Computed values

1. C10H7Sb3 in P-1: HSE06+D3 calculated band gap 1.48 eV